DFT results

[B3LYP-D4/C-PCM] Si–C bond cleavage in the SiC or SiCO cluster model SiF3-CH2CH2SiH3 by HF in aqueous solution, 3 further explicit waters, etchant at 1 mol/L, associative path (remark: this method missed its lab check): ΔG at 25 °C from the lower to the upper of the two points defining the ωB97M-V barrier = 150.7 kJ/mol
[B3LYP-D4/C-PCM] the aqueous cleavage of the Al-O bond of [Al(OH)3-OSi(OH)3]⁻ (a cluster model of a silicate of Al) by water, 3 further explicit waters, in pure water, hydrolysis (remark: this method missed its lab check; the metal has fewer neighbors than in many solids, so may react far more easily than its film; the metal may hold too few waters; ωB97M-V's barriers on metals are below measured ones; forms with a further bridge, which can be much lower, were left out): ΔG at 25 °C from the lower to the upper of the two points defining the ωB97M-V barrier = 67.2 kJ/mol
[B3LYP-D4/C-PCM] aqueous cleavage of the Si-O bond of Si(OSiH3)2(O⁻)-OSiH3 (a cluster model of SiO2 in an alkali) by OH⁻, 3 further explicit waters, etchant at 1 mol/L, associative path (remark: this method missed its lab check; continuum solvation is poor at so high a charge): ΔG at 25 °C from the lower to the upper of the two points defining the ωB97M-V barrier = 85.6 kJ/mol